CdSe (Fm-3m); r²SCANh (remark: without LO-TO splitting); maximum zone-center phonon frequency (no LO-TO splitting): 90 cm^-1 [measured: CdSe (wurtzite, P63mc): zone-centre TO phonon = 21 meV (300 K, E1)]